Computed values

LDA + Kubo-Greenwood on PBEsol geometries predicts that a random distribution of interstitial boron in Al (space group No. 225) (mean over directions with stationary atoms, 2.9 defects for every 100 sites of the host lattice) (remark: not checked against measurements) has a ρ0 of 6.9 μΩ-cm and a ρ_res/c (c = defect concentration) of 2.4 μΩ cm per % of sites. PBEsol at r2SCAN's lattice gives Hf on Si's site next to Si on N's site in β-Si3N4 (space group P63/m) (charge +4, Cs symmetry, local vibrational mode: the 2nd highest of 4 found about its light atoms, mostly of atoms other than the defect's Si, in a phonon gap) (remark: its lab check passed, but had no case like this; further local modes may be missing) a wave number within the harmonic approximation of 794 1/cm. optB88-vdW//rev-vdW-DF2 predicts that the reaction CHC(CF2)O* → CHC(CF)O* + F* on Cu(111) (remark: the same calculation in rev-vdW-DF2 missed its lab check) has an intrinsic activation energy of the surface step, from the adsorbed reactant of 0.54 eV. optB88-vdW//r2SCAN+rVV10 gives the reaction HfCp(NMe2)3 → C11H22HfN3* + H* (by C-H scission; HfCp(NMe2)3 = (cyclopentadienyl)tris(dimethylamido)hafnium) at a full inhibitor layer of butanal (bound by butanal → C4H7O* + ½ H2; 3.8 per nm²) on bare Ru(0001) (1.57 nm² cell) (remark: not checked against measurements; a product has no bond to the surface, and might desorb) a ΔE_rxn (separated reactants → adsorbed products) of -0.42 eV. r2SCAN gives an In atom (bonded to 5 O; 3.90 Å from the defect) at an O vacancy (charge +2; the missing O was bonded to 2 In and 2 Zn; nearest metals In at 2.2 Å, Zn at 2.5 Å, Zn at 2.5 Å, In at 2.7 Å and In at 3.2 Å) in amorphous oxide of In and Zn in the atomic ratio 1:3 (remark: not checked against measurements; a learned potential made the glass; without the cell's charged background, about 0.2 eV higher per unit of positive charge; with the core hole its sign may differ) an initial-state indium 1s core-electron binding energy minus its mean value in the film without defects of -0.03 eV and an initial-state In 1s core-level shift (CLS) from the same atom's binding energy in the pristine structure of 0.11 eV. r2SCAN-D4/SMD//B3LYP-D4 with 12 explicit outer waters predicts that the aqueous equilibrium [Cu(H2O)4]⁺ + NO3⁻ ⇌ [Cu(NO3)(H2O)3] + H2O (ligand, in any protonation state: nitrate) (remark: the same calculation in ωB97M-V/SMD missed its lab check; the method's mean absolute error on like measurements is 1.9 log units) has a decadic logarithm of the complexation constant at 25 °C of 1.8. RPBE ΔSCF on r2SCAN+rVV10 geometries gives an O atom (in C4O4W; bonded to C; O-C 1.17 Å) of reacted W(CO)6 (split into C4O4W (on Ir and O) and 2 × CO (on Ir)) on O-covered Ir(111) (0.25 ML, fcc sites, 2×2) (adsorbed at a surface density of 0.98 × 10¹⁴ per cm²) (remark: its lab check passed, but had no case like this; other products may be lower) a binding energy of the O 1s photoemission line (zero at the Fermi level, calibrated using one measured line) of 530.71 eV. optB88-vdW//rev-vdW-DF2 predicts that *CHCHCHC → *CCHCHC + *H on NbSi2(10-12) (Si-terminated) (remark: not checked against measurements) has a reaction energy E_rxn, non-interacting separate adsorbates of 0.10 eV. HSE06 on r2SCAN geometries gives an H atom (neighbours Zn at 1.65 Å (which has 3 O), In at 2.04 Å (5 O); nearest O at 2.54 and 2.66 Å) at interstitial H (charge -1; as H on metal; nearest metals Zn at 1.7 Å, In at 2.0 Å, Zn at 2.4 Å, Zn at 3.1 Å and Ga at 3.3 Å) in amorphous In-Ga-Zn-O (In:Ga:Zn = 1:1:4) (remark: such values missed their lab check, which had only other elements; a learned potential made the glass; usually not the lowest form at this charge) a ²H QCC (C_Q) of 0.055 MHz and an electric-field-gradient (EFG) asymmetry η of 0.41. CCSD(T)//ωB97X-D3(BJ) predicts that the gas-phase dissociative ionization e⁻ + Hacac → CH3CCHC(O)CH3⁺ + OH + 2 e⁻ (parent molecule: acetylacetone (enol)) has an Eth (thermochemical, 0 K) of 12.61 eV. PBE0-D3(BJ) on r2SCAN+rVV10 geometries gives the reaction B-N + H2 → B-H + H-N of one molecule with one B-N bond in amorphous SiBCN with 8 at.% H (Si28B24N54C8H10 model) (at one 1.55 Å bond chosen for a low-energy saddle point, where the B under attack has 3 N neighbours and the leaving N has 2 B and 1 Si, its other bonds lying at 105° and 118° to this one) (remark: the same calculation in r2SCAN+rVV10 missed its lab check on reaction energies; the glass is a bond-switching model; this glass's gap and easiest reactions may be those of defects) a reaction energy relative to the gas-phase molecule and the pristine glass (negative = exothermic) of -1.30 eV. r2SCAN predicts that antipolar o-Hf0.5Zr0.5O2 (Pbca) doped with 12.5 cat.% Al and with F on 6.25% of the anion sites (0 GPa, Hf14Zr14Al4O60F4 quasirandom supercell, single configuration) (remark: not checked against measurements) has a short lattice constant of the pseudocubic cell of 5.012 Å, an intermediate axis length of the pseudocubic unit cell of 5.064 Å and a longest pseudocubic lattice parameter of 5.218 Å. r2SCAN with semicore states predicts that a Ga atom (bonded to 5 O at 1.85 to 2.15 Å) in amorphous Ga2O3 (pristine structure from quench run 1) (remark: such values missed their lab check; a learned potential made the glass) has a ⁷¹Ga quadrupole coupling constant (C_Q) of 18.1 MHz. LAK on r2SCAN geometries gives an O atom (bonded to 1 Ga and 2 Zn; 3.35 Å from the defect) at interstitial H (charge -1; as a hydroxyl; nearest metals Zn at 2.3 Å, Zn at 2.4 Å, Ga at 2.4 Å, Zn at 2.7 Å and Zn at 2.9 Å) in amorphous In-Ga-Zn-O (In:Ga:Zn = 1:3:6) (remark: such values missed their lab check; a learned potential made the glass; metals trap two of the electrons, and in HSE06 such forms are almost never as stable as charge +1) a ¹⁷O quadrupole coupling constant (C_Q) of 4.50 MHz. RPBE on r2SCAN geometries gives one impact of a neutral 15 eV He atom on clean (100) surface of tungsten (incident along the normal, on a line that passes 1.45 Å from W at the top and 1.35 Å from W 1.5 Å below the top, slab at 0 K, at the moment of the greatest force on the projectile) (remark: not checked against measurements; one trajectory, not a mean) a P.E. w.r.t. the resting slab and a non-interacting projectile of 13.32 eV. scalar-relativistic MP2 gives an isolated pair of neutral Mn and Rb atoms (lowest electronic state found, relative to the separate atoms) (remark: not checked against measurements) an interaction energy ΔE_int at 0.8 Å of 306.8 eV, an interaction energy ΔE_int at 0.9 Å of 184.5 eV, an interaction energy ΔE_int at 1 Å of 117.1 eV, an interaction energy ΔE_int at 1.1 Å of 74.76 eV, an interaction energy ΔE_int at 1.2 Å of 48.61 eV and an interaction energy ΔE_int at 1.3 Å of 31.82 eV. r2SCAN predicts that Cl substituting for Sc at the Σ5 (210)[001] symmetric tilt grain boundary in L12 Al3Sc (one solute atom per 1.12 nm²) (remark: not checked against measurements) has a Rice-Wang change in work of separation per solute atom, solute left in its as-cleaved position (negative if embrittling) of -2.51 eV, a change in work of separation per unit area (solute left in its as-cleaved position) of -0.36 J/m2 and a ΔE_seg,surf vs substitutional site in bulk Al3Sc, as-cleaved solute position, negative if bound of -3.83 eV. harmonic transition-state theory on rev-vdW-DF2 predicts that *CH3F → *CH3 + *F on Mo3Si(110) (Si-terminated) (remark: this method missed its lab check on barriers; a structure isn't fully relaxed) has a lg(k_fwd/s⁻¹) at 200 °C of 4.8, a lg(k_fwd/s⁻¹) at 300 °C of 6.3, a lg(k_fwd/s⁻¹) at 400 °C of 7.4, a log10 of the reverse rate constant in s⁻¹ at 300 °C, per site at unit coverages of -10.2 and a log10 of the reactive sticking probability at 300 °C of -6.2. PBEsol on r2SCAN geometries gives Cu impurity in intermetallic NiAl (space group No. 221) (rich conditions defined by equilibrium with the elemental solids or by vacancy formation energies falling to zero, other intermetallic or compound phases disregarded) (remark: the same calculation in r2SCAN missed its lab check) an equilibrium Ea for Al-vacancy-assisted diffusion from the ground-state site, Ni-rich of 3.26 eV and an equilibrium activation energy for diffusion by the Al vacancy mechanism, relative to its most stable site (Al-rich limit) of 5.64 eV. r2SCAN gives the Σ5 (740)/(810)[001] asymmetric tilt grain boundary in diamond-cubic Si (remark: not checked against measurements) a work of decohesion to relaxed, pristine free surfaces of 2.82 J/m2 and a work of separation of the perfect crystal along the grain boundary planes of 3.26 J/m2. HSE06 predicts that tetragonal (P42/nmc) Hf0.5Zr0.5O2 with Gd on 3.12% of the cation sites and Ta on 3.12% of the cation sites (stress-free, one quasi-random Hf15Zr15GdTaO64 cell) (remark: not checked against measurements; 4f levels left out) has a theoretical bandgap energy (counting any defect levels) of 5.66 eV. RPBE gives Ta (space group No. 229) (compressed along the [110] axis, cell otherwise free to relax) (remark: not checked against measurements) an ideal compressive strength (first maximum of the true stress) of 12.4 GPa and an engineering compressive strain at the ideal compressive strength of 10.9 %. rev-vdW-DF2//r2SCAN+rVV10 gives AlMeCl2 adsorbed on fluorinated monoclinic HfO2(-111), with 18.3 F per nm² (coverage 0.76 × 10¹⁴ cm⁻², molecular state) (remark: not checked against measurements; counts from the monomer, though the vapour can be largely dimers; the surface is metastable, as it has a lower form; a bond of the surface opens) a binding energy to the surface (negative if bound) of -1.33 eV. r2SCAN+rVV10 gives Pca2_1 HfO2:W with 6.25% W and 3.12% charge-compensating vacancies, both on the cation sublattice (fully relaxed at zero stress, one Hf29W2O64 special quasirandom structure, uniform switching path that exchanges the polar and spacer layers) (remark: not checked against measurements) a ΔEsw (switching barrier) of 79.1 meV per formula unit, an energy difference between the reversed and initial states at fixed dopant positions of 7.5 meV per formula unit and a Ps = ΔP/2 along the c axis of 56.0 μC/cm2.